Calculated properties

TaW2Mo (space group Pmma) | r²SCAN | compression modulus 279 GPa
BaCoO2 (space group P3121) | r2SCAN+U | total magnetic moment per atom 0.00 μB/atom
Y₂Ni₂In (space group Cmmm, orthorhombic) | GGA-PBEsol | compression modulus 87 GPa
zeta-V₂O₅, point defect Cuᵢ | r²SCAN | excess volume of the cell with one added Cu atom over the pristine cell -7.5 Å3 | change in the cell's net magnetic moment due to a single copper interstitial 0.91 μ_B
Sr₂GaAl (space group Amm2, orthorhombic) | r2SCAN+rVV10 | enthalpy of formation -0.35 eV per atom
Bi₂O₃ (space group Pa3̄, cubic) | HSE | computed smallest direct gap 3.64 eV [experiment: Bi2O3 (β, tetragonal, P-421c): band gap = 2.58 eV]
In₂Sn₄Te (space group P3̄m1, trigonal) | r²SCAN | compression modulus 29 GPa
Gd₂FeSbO₇ (space group Imma, orthorhombic), point defect Oᵢ | r2SCAN+U | O binding energy (one added atom) -1.00 eV | excess volume of the cell with one added O atom over the pristine cell 10.3 Å3 | change in the cell's net magnetic moment due to a single oxygen interstitial 0.00 μ_B | unsigned volume change induced by one extra oxygen atom 10.3 Å3
Cu5PdSe4 (space group P-4), (001) surface, slab: large | r²SCAN | ΔE_H* (r2SCAN) 0.27 eV | r2SCAN Ead(CO) -0.96 eV | r2SCAN adsorption energy of H relative to that of CO 1.23 eV
Ba₄Ni₃O₁₀ (space group Cmce, orthorhombic) | r²SCAN | shear modulus G 53 GPa | E 138 GPa
SrLa₈Zr₇N₁₆ (space group P1̄, triclinic), (312̄) surface | r²SCAN | surface energy γ 0.88 J m-2
Sc4Rh3Sn (space group P4/mmm), (001) surface | RPBE (remark: on the Sc side of (001), next to Rh and Sc) | activation barrier Ea for N₂(ads) dissociation calculated with the RPBE functional 1.24 eV | DFT-RPBE energy of side-by-side N₂ dissociation products -4.99 eV
BaBe2As2 (space group I4/mcm), (001) surface | r2SCAN+rVV10 (remark: may be polar) | surface energy γ 1.10 J m-2
RbLi₂TaSi₄O₁₂ (space group C2, monoclinic) | r²SCAN | atomic volume 12.0 Å^3/atom
Cd₂InGaGe₂N₆ (space group Pna2₁, orthorhombic) | r²SCAN | Eb (hydrogenic donor) 15.3 meV | donor Bohr radius 41.1 Å | static dielectric constant for point-charge screening 11.4
TiSn₂O₄ (space group P4₂/mbc, tetragonal) | HSE | enthalpy of formation -2.06 eV per atom
GeIrSe (space group P2₁/c, monoclinic) | r²SCAN | enthalpy of formation -0.44 eV per atom
CoZr₂SnTe₂ (space group P4̄m2, tetragonal) | r²SCAN | atomic volume 22.5 Å^3/atom
Sc₂Zr₅GeS₁₄ (space group P1̄, triclinic) | r²SCAN | enthalpy of formation -1.72 eV per atom
SnSe₂ (space group I4̄2d, tetragonal) | r2SCAN+rVV10 | compression modulus 19 GPa
Sc₂SbSe (space group Pbam, orthorhombic) | r²SCAN | crystal elongation from the Wulff construction 1.08 | flatness of the equilibrium crystal shape 1.09 | proportion of the equilibrium particle surface occupied by the dominant facet type 40 % | ⟨γ⟩_Wulff 0.92 J m-2 | E_form (5 nm NP) -1.336 eV per atom | sphericity of the equilibrium crystal shape 0.95
HfN (space group P63/mmc) | r2SCAN+rVV10 | total magnetic moment per atom 0.00 μB/atom
Ti(CO3)2 (space group Pa-3) | r²SCAN | density 2.62 g/cm^3 | ΔE vs. competing phases 41 meV per atom | atomization energy per atom 6.06 eV per atom
KNa₃Mg₄H₁₂ (space group Im3̄, cubic) | r²SCAN | Eb (hydrogenic donor) 34.88 meV | donor Bohr radius 13.8 Å | static dielectric constant for point-charge screening 15.4
NiCu₄Al (space group P6̄, hexagonal) | r²SCAN | shear modulus G 61 GPa | E 163 GPa
PoO(TeO3) (space group Ima2) | HSE06 with spin-orbit coupling where it matters, over all directions | CBM effective mass 0.66 m_0
Al₇CrTa₁₆O₄₈ (space group Cmmm, orthorhombic) | r²SCAN | compression modulus 252 GPa
KGaSe2 (space group I-4m2) | r2SCAN+rVV10 | enthalpy of formation -1.07 eV per atom
CsMgAs (space group P4/nmm, tetragonal) | G0W0@r2SCAN | one-shot GW band gap 2.33 eV
Re2Al2GeSi (space group Amm2) | r²SCAN | density 10.53 g/cm^3 | atomization energy per atom 5.43 eV per atom
CdAl₂Se₂S₂ (space group R3̄m, rhombohedral) | HSE06+D3 | total magnetic moment per atom 0.00 μB/atom
LaPt4Ga (space group Cmmm), (010) surface | RPBE | H adsorption energy (RPBE) -0.16 eV | RPBE-calculated adsorption energy E_ads for CH₃ 0.46 eV | RPBE adsorption energy of H relative to that of CH₃ -0.62 eV